Calculated properties

LAK run on Hf6ZrSnO16 (Amm2) (remark: doubtful: it includes the strain energy of another functional's geometry) finished: enthalpy of formation = -3.63 eV/atom
DFT-PBEsol run on MoOSe (P213), V_Se⁰ center, supercell size: 24 atoms finished: average displacement of first-nearest-neighbor atoms away from the defect site = 0.153 Å, maximum atomic displacement in the host lattice = 0.629 Å
DFT-PBEsol run on Pt2NiTe3 (C2/m), (100) slab, 8.3 Å thick film finished: work function = 4.79 eV
DFT-PBEsol run on HfTiGe2Si2 (F222), (110) slab, 4.3 Å thick film finished: surface energy per unit area = 1.45 J/m^2
DFT-PBEsol run on TaMoC2 (P-6m2), V_C⁰ center, supercell size: 36 atoms finished: average displacement of first-nearest-neighbor atoms away from the defect site = 0.033 Å, maximum atomic displacement in the host lattice = 0.036 Å
revPBE run on cadmium silicon phosphide (CdSiP2) (R3m), (11-20) slab, 7.8 Å thick film finished: electron affinity = 4.46 eV
MS2 run on Hf2CS (R-3m), H_i⁰ center, supercell size: 28 atoms finished: electronic density of states near the Fermi level (within about 0.4 eV) = 0.240 states/eV per atom
PET-OMat-S (machine-learned potential) run on Cd2STe (P3m1) finished: bulk modulus K = 42 GPa